Simulation summary

Calculations on NbScO₄ [C2/c] with SevenNet-0 (machine-learned potential) yield an incompressibility of 137 GPa. With DFT-PBEsol, we obtain for LiFeZrSnO6 [R3] (remark: not the ground state) an incompressibility of 138 GPa. With SevenNet-0 (machine-learned potential), we obtain for Zn₃La₂Ca [P4/mmm] an incompressibility of 43 GPa. Calculations on Co₃Fe₂Mn [P2/m] with DFT-PBEsol (remark: doubtful: the cells may be in different spin or electronic states, so their differences needn't come from the stated change) yield an incompressibility of 255 GPa. With DFT-PBEsol, we obtain for Pt₃Rh₂La [Cmmm] an incompressibility of 201 GPa. Calculations on AuTiZr₂N [P4/mmm] with MACE-MPA-0 (machine-learned potential) yield an incompressibility of 138 GPa. Calculations on Y2Zn2AsSbO2 [P4mm] with PET-MAD-S 1.6 (machine-learned potential) yield an incompressibility of 74 GPa. Calculations on Ga₂InAg₃O₆ [C2/m] with MACE-MPA-0 (machine-learned potential) yield an incompressibility of 122 GPa. With PET-MAD-S 1.6 (machine-learned potential), we obtain for GaAgHf₄N₂ [P6̄m2] an incompressibility of 146 GPa. Calculations on GaZr₃C [Pm3̄m] with DFT-PBEsol yield an incompressibility of 146 GPa. Calculations on ZnSiO₃ [Amm2] with DFT-PBEsol yield an incompressibility of 109 GPa. In the lab, ZnSiO3 (high-pressure P21/c clinopyroxene) shows a bulk modulus of 68 GPa (K0 of high-pressure phase). Calculations on Cu₃SrSi₂ [P6/mmm] with DFT-PBEsol yield an incompressibility of 98 GPa. Calculations on ordered Cd₀.₂₅Hg₀.₅Zn₀.₂₅S [P3m1] with PET-OMAD-S (machine-learned potential) yield an incompressibility of 61 GPa. With DFT-PBEsol, we obtain for ordered Mg₀.₅Cd₀.₅SiP₂ [I4̄] an incompressibility of 80 GPa. Calculations on B2 AlRu with DFT-PBEsol yield an incompressibility of 221 GPa. In experiments on it, the bulk modulus is 208 GPa. Calculations on GaIrTiSr [F4̄3m] with DFT-r2SCAN yield an incompressibility of 115 GPa.